DFT results

crystal & space group & case & theory & d(H–Sc) at the defect [Å] \\
\hline
magnesium oxide & Fm-3m & Sc_Mg–H_i complex, charge state 0, C_3v symmetry & RPBE at r2SCAN's lattice & 1.715 \\